| Crystal | Space group | Functional | Remark | Result | measured |
|---|---|---|---|---|---|
| monoclinic ordered Sr0.5Ca0.5N2 | No. 5 | DFT-r2SCAN | - | max. phonon frequency 1544 cm⁻¹; DOS-weighted average phonon frequency ωav 367 cm⁻¹; TD derived from the average phonon frequency 704 K; maximum phonon gap width Δω_max 978 cm⁻¹; ZPE 68.3 meV atom⁻¹; heat capacity per unit mass at constant volume and 298 K 0.647 J g⁻¹ K⁻¹ | - |
| orthorhombic InGaSeS2 | No. 36 | r²SCAN+rVV10 | - | max. phonon frequency 413 cm⁻¹; highest LO phonon frequency at Γ 413 cm⁻¹; DOS-weighted average phonon frequency ωav 188 cm⁻¹; TD derived from the average phonon frequency 361 K; maximum phonon gap width Δω_max 22 cm⁻¹; ZPE 35.0 meV atom⁻¹ | - |
| tetragonal TmCoIn5 | No. 123 | DFT-r2SCAN | - | max. phonon frequency 206 cm⁻¹; DOS-weighted average phonon frequency ωav 117 cm⁻¹; TD derived from the average phonon frequency 224 K; maximum phonon gap width Δω_max 0 cm⁻¹; ZPE 21.7 meV atom⁻¹; heat capacity per unit mass at constant volume and 298 K 0.211 J g⁻¹ K⁻¹ | - |
| tetragonal NiRhP | No. 129 | DFT-r2SCAN | - | max. phonon frequency 479 cm⁻¹; DOS-weighted average phonon frequency ωav 233 cm⁻¹; TD derived from the average phonon frequency 446 K; maximum phonon gap width Δω_max 39 cm⁻¹; ZPE 43.3 meV atom⁻¹; heat capacity per unit mass at constant volume and 298 K 0.345 J g⁻¹ K⁻¹ | - |
| monoclinic ordered BeSiAs1.5P0.5 | No. 5 | DFT-r2SCAN | - | max. phonon frequency 575 cm⁻¹; highest LO phonon frequency at Γ 575 cm⁻¹; DOS-weighted average phonon frequency ωav 323 cm⁻¹; TD derived from the average phonon frequency 619 K; maximum phonon gap width Δω_max 100 cm⁻¹; ZPE 60.0 meV atom⁻¹ | - |
| hexagonal RbVCl3 | No. 194 | r²SCAN+U+rVV10 | - | max. phonon frequency 333 cm⁻¹; highest LO phonon frequency at Γ 328 cm⁻¹; DOS-weighted average phonon frequency ωav 158 cm⁻¹; TD derived from the average phonon frequency 304 K; maximum phonon gap width Δω_max 0 cm⁻¹; ZPE 29.5 meV atom⁻¹ | - |
| BaGd2Se4 | Pnma | r²SCAN+rVV10 | - | max. phonon frequency 214 cm⁻¹; highest LO phonon frequency at Γ 212 cm⁻¹; DOS-weighted average phonon frequency ωav 117 cm⁻¹; TD derived from the average phonon frequency 225 K; maximum phonon gap width Δω_max 0 cm⁻¹; ZPE 21.8 meV atom⁻¹ | - |
| monoclinic Y2GeTe4 | No. 12 | r²SCAN+rVV10 | - | max. phonon frequency 199 cm⁻¹; highest LO phonon frequency at Γ 199 cm⁻¹; DOS-weighted average phonon frequency ωav 103 cm⁻¹; TD derived from the average phonon frequency 198 K; maximum phonon gap width Δω_max 0 cm⁻¹; ZPE 19.2 meV atom⁻¹ | - |
| rhombohedral ordered Mg0.75Zn0.25O | No. 166 | DFT-r2SCAN | - | max. phonon frequency 701 cm⁻¹; highest LO phonon frequency at Γ 701 cm⁻¹; DOS-weighted average phonon frequency ωav 368 cm⁻¹; TD derived from the average phonon frequency 706 K; maximum phonon gap width Δω_max 0 cm⁻¹; ZPE 68.5 meV atom⁻¹ | - |
| C4H3KN2O4 | C2/c | r²SCAN+rVV10 | - | max. phonon frequency 3158 cm⁻¹; DOS-weighted average phonon frequency ωav 853 cm⁻¹; TD derived from the average phonon frequency 1636 K; maximum phonon gap width Δω_max 1248 cm⁻¹; ZPE 158.6 meV atom⁻¹; heat capacity per unit mass at constant volume and 298 K 0.946 J g⁻¹ K⁻¹ | - |
| monoclinic Sr2SiTe2Se2 | No. 11 | r²SCAN+rVV10 | - | max. phonon frequency 419 cm⁻¹; highest LO phonon frequency at Γ 419 cm⁻¹; DOS-weighted average phonon frequency ωav 140 cm⁻¹; TD derived from the average phonon frequency 269 K; maximum phonon gap width Δω_max 163 cm⁻¹; ZPE 26.1 meV atom⁻¹ | - |
| tetragonal Cd5OS4 | No. 119 | DFT-r2SCAN | - | max. phonon frequency 421 cm⁻¹; highest LO phonon frequency at Γ 395 cm⁻¹ | - |
| CoF2 | P42/mnm | r²SCAN+U | - | max. phonon frequency 528 cm⁻¹; highest LO phonon frequency at Γ 523 cm⁻¹; DOS-weighted average phonon frequency ωav 270 cm⁻¹; TD derived from the average phonon frequency 518 K; maximum phonon gap width Δω_max 0 cm⁻¹; ZPE 50.2 meV atom⁻¹ | Debye temperature 422.5 K (rutile, 298 K, from elastic constants, from Hill average sound velocities at room temperature, ultrasonic pulse) |
| rhombohedral Ba2MgC6O6N6 | No. 148 | DFT-r2SCAN | - | max. phonon frequency 1589 cm⁻¹; highest LO phonon frequency at Γ 1589 cm⁻¹; DOS-weighted average phonon frequency ωav 657 cm⁻¹; TD derived from the average phonon frequency 1260 K; maximum phonon gap width Δω_max 150 cm⁻¹; ZPE 122.2 meV atom⁻¹ | - |
| trigonal K2SnAs2S6 | No. 147 | r²SCAN+rVV10 | - | max. phonon frequency 405 cm⁻¹; highest LO phonon frequency at Γ 405 cm⁻¹; DOS-weighted average phonon frequency ωav 186 cm⁻¹; TD derived from the average phonon frequency 357 K; maximum phonon gap width Δω_max 59 cm⁻¹; ZPE 34.6 meV atom⁻¹ | - |
| orthorhombic Tb(SeO3)Cl | No. 62 | DFT-r2SCAN | - | max. phonon frequency 908 cm⁻¹; highest LO phonon frequency at Γ 908 cm⁻¹; DOS-weighted average phonon frequency ωav 303 cm⁻¹; TD derived from the average phonon frequency 582 K; maximum phonon gap width Δω_max 100 cm⁻¹; ZPE 56.4 meV atom⁻¹ | - |
| NaReCl6 | C2/m | r²SCAN+rVV10 | has imaginary modes; may be too low, without LO-TO splitting | max. phonon frequency 380 cm⁻¹ | - |
| ZnMoO2 | R-3m | r²SCAN+U | has imaginary modes; may be too low, without LO-TO splitting | max. phonon frequency 562 cm⁻¹ | - |
| monoclinic Ba2Bi2O2Se3 | No. 12 | r²SCAN+rVV10 | - | max. phonon frequency 569 cm⁻¹; highest LO phonon frequency at Γ 569 cm⁻¹; DOS-weighted average phonon frequency ωav 157 cm⁻¹; TD derived from the average phonon frequency 302 K; maximum phonon gap width Δω_max 168 cm⁻¹; ZPE 29.3 meV atom⁻¹ | - |
| trigonal BaGeIrO6 | No. 149 | DFT-r2SCAN | - | max. phonon frequency 730 cm⁻¹; DOS-weighted average phonon frequency ωav 365 cm⁻¹; TD derived from the average phonon frequency 701 K; maximum phonon gap width Δω_max 76 cm⁻¹; ZPE 68.0 meV atom⁻¹; heat capacity per unit mass at constant volume and 298 K 0.338 J g⁻¹ K⁻¹ | - |
| La2TeO6 | P212121 | DFT-r2SCAN | - | max. phonon frequency 726 cm⁻¹; highest LO phonon frequency at Γ 726 cm⁻¹; DOS-weighted average phonon frequency ωav 335 cm⁻¹; TD derived from the average phonon frequency 643 K; maximum phonon gap width Δω_max 22 cm⁻¹; ZPE 62.4 meV atom⁻¹ | - |
| hexagonal Ba3AlN3 | No. 176 | DFT-r2SCAN | - | max. phonon frequency 730 cm⁻¹; highest LO phonon frequency at Γ 730 cm⁻¹; DOS-weighted average phonon frequency ωav 253 cm⁻¹; TD derived from the average phonon frequency 485 K; maximum phonon gap width Δω_max 173 cm⁻¹; ZPE 47.0 meV atom⁻¹ | - |
| orthorhombic SrInAs | No. 62 | r²SCAN+rVV10 | may be too low, without LO-TO splitting | max. phonon frequency 214 cm⁻¹ | - |
| B2H6 | P21/c | r²SCAN+rVV10 | - | max. phonon frequency 2701 cm⁻¹; highest LO phonon frequency at Γ 2701 cm⁻¹; DOS-weighted average phonon frequency ωav 1173 cm⁻¹; TD derived from the average phonon frequency 2249 K; maximum phonon gap width Δω_max 487 cm⁻¹; ZPE 218.1 meV atom⁻¹ | - |